Q: What does PBEsol on r2SCAN geometries give for W-site Cu in amorphous W36Si14N50 (averaged over the different sites) (remark: not checked against measurements; a learned potential made the glass; the glass settled further at some sites)?
A: The substitution energy with bulk Cu and bulk W as reference states is 0.45 eV.

Task: estimate the RPBE result for Cl2 adsorbed on TiN(111), with a full layer of NH in the places of the next N (coverage 1.08 per nm², reacted: split into 2 × Cl (on Ti), 1 Cl-Cl bond opened) (remark: an idealized termination).
Answer: shortest Cl_ads–Ti_surf bond distance 2.41 Å

Q: What does DD-RSH-CAM give for a La-for-Y substitution (La(Y)) in rhombohedral yttrium oxide fluoride (remark: this charge state isn't settled)?
A: The La–F nearest-neighbour bond length for charge +3 is 2.30 Å, the La displacement from the ideal lattice site, charge state +3 is 0.47 Å, the La–O nearest-neighbour bond length for charge +2 is 2.33 Å, the La displacement from the ideal lattice site, charge state +2 is 0.37 Å, the La–O nearest-neighbour bond length for charge -1 is 2.37 Å and the La displacement from the ideal lattice site, charge state -1 is 0.07 Å.

Task: estimate the PBEsol (partly with r2SCAN force constants) + T-matrix and Boltzmann transport result for a Zn-for-Zr substitution (Zn(Zr)) in m-zirconium(IV) oxide (charge state -2, free-carrier scattering neglected, defect concentration 1 × 10²⁰ cm⁻³) (remark: the same calculation in r2SCAN missed its lab check on dopants that give free carriers; the defect's scattering is probably a little low; the host's anharmonic force constants fit less well than usual).
Answer: ⟨τ_ph-def⁻¹⟩ at 1.5 THz (IFC perturbation only) 8.9 ns⁻¹, ⟨τ_ph-def⁻¹⟩ at 2 THz (IFC perturbation only) 63 ns⁻¹, ⟨τ_ph-def⁻¹⟩ at 3 THz (IFC perturbation only) 130 ns⁻¹, ⟨τ_ph-def⁻¹⟩ at 4 THz (IFC perturbation only) 120 ns⁻¹, ⟨τ_ph-def⁻¹⟩ at 6 THz (IFC perturbation only) 120 ns⁻¹ and ⟨τ_ph-def⁻¹⟩ at 8 THz (IFC perturbation only) 130 ns⁻¹

Q: What does PBEsol on HSE06 geometries give for a Co-for-Si substitution (Co(Si)) in 4H-carborundum (4H polytype, charge -2, spin 3/2, on the hexagonal site of Si, about C3v symmetry, nucleus: Si with 4 C at 1.83 to 1.90 Å, 3.07 Å from the atom with the most spin, mean of 3 alike) (remark: the isotropic part lacks core polarization)?
A: The ²⁹Si a_iso is -2.64 MHz and the ²⁹Si dipolar hyperfine coupling T (A∥ = a_iso + 2T) is -0.34 MHz.

Q: What does r2SCAN-D4//ωB97X-D3(BJ) give for the electron-attachment-induced dissociation of vapor-phase CH2=NH into H2CN⁻ and neutral H (parent molecule: methanimine) (remark: not checked against measurements)?
A: The 0 K thermochemical threshold energy is 3.12 eV.

Task: estimate the HSE06 + one-dimensional multiphonon theory result for a pair made of an interstitial H atom and a F-for-O substitution (H(i)–F(O)) in monoclinic hafnium(IV) oxide (O site, CN = 3 (Hf), d_avg = 2.08 Å, M = 0 μB (q = +2), 1 μB (q = +1)) (remark: one charge is never the lowest (negative U); the pair isn't bound at some charges; from an extrapolated curve; near or past the s-wave limit, so it only shows fast capture; such values missed their lab check badly, and real capture can be far faster).
Answer: direct multiphonon electron capture cross-section at 300 K, charge state +2 2.8e-13 cm², direct multiphonon electron capture cross-section at 150 K, charge state +2 2.8e-13 cm², direct multiphonon electron capture cross-section at 450 K, charge state +2 2.8e-13 cm², nonradiative electron capture coefficient at 300 K, direct multiphonon emission, for a center initially in charge state +2 2.6e-06 cm³/s and activation energy of the electron capture cross-section near 300 K, charge state +2 0.00 eV

Q: What does transition-state theory with Eckart tunneling on ωB97M-V//ωB97X-D3(BJ) give for SiH2Cl2 + BH3 → SiH3Cl + BH2Cl (gas-phase ligand exchange) (remark: not checked against measurements)?
A: The log10 of the high-pressure-limit rate constant (cm³ molecule⁻¹ s⁻¹) at 100 °C is -20.0, the log10 of the high-pressure-limit rate constant (cm³ molecule⁻¹ s⁻¹) at 200 °C is -18.6, the log10 of the high-pressure-limit rate constant (cm³ molecule⁻¹ s⁻¹) at 300 °C is -17.7 and the log10 of the high-pressure-limit rate constant (cm³ molecule⁻¹ s⁻¹) at 400 °C is -17.0.

Task: estimate the r²SCAN result for an O atom (bonded to 3 In and 1 Zn; 3.26 Å from the defect) at an O vacancy holding two H (charge +2; as one H on metal and a hydroxyl; the missing O was bonded to 3 In and 1 Zn; nearest metals In at 2.1 Å, In at 2.1 Å, In at 2.6 Å, Zn at 2.7 Å and In at 3.6 Å) in a-InGaZnO (In:Ga:Zn = 5:1:3) (remark: not checked against measurements; a learned potential made the glass; includes a lasting rearrangement of the glass; without the cell's charged background, about 0.2 eV higher per unit of positive charge; with the core hole its sign may differ).
Answer: initial-state O 1s core-level binding energy shift relative to the O average in the defect-free film 0.30 eV and initial-state O 1s core-level binding energy shift relative to the same atom in the defect-free structure 0.05 eV

Task: estimate the r2SCAN-D4/SMD//B3LYP-D4 with 12 explicit outer waters result for the reaction [Al(H2O)6]³⁺ + C6H4NO2⁻ ⇌ [Al(C6H4NO2)(H2O)4]²⁺ + 2 H2O in aqueous solution (ligand, in any protonation state: picolinate) (remark: the same calculation in ωB97M-V/SMD missed its lab check; the method's mean absolute error on like measurements is 1.9 log units).
Answer: decadic logarithm of the complexation constant at 25 °C 6.5

Task: estimate the HSE06 result for a single aluminum atom adsorbed on a suspended GaSe monolayer (remark: such sites, shapes and spins missed their lab check).
Answer: μ_spin, net, at charge -1 0.0 Bohr magnetons, d(Al–Se) to the nearest neighbour at q = -1 2.64 Å, vertical distance of Al above the outermost atomic plane, charge -1 1.98 Å and Al Bader charge, charge state -1 0.78 e

Task: estimate the r2SCAN+rVV10 result for layered hexagonal phase of Zn0.67Mg0.33O with yttrium on 8.33% of the cation sites and a compensating cation-vacancy concentration of 4.17% of those sites, constrained to stay flat (zero external stress, random alloy modelled by one Zn26Mg16Y4O48 SQS) (remark: not checked against measurements).
Answer: lattice constant a 3.486 Å and c 4.339 Å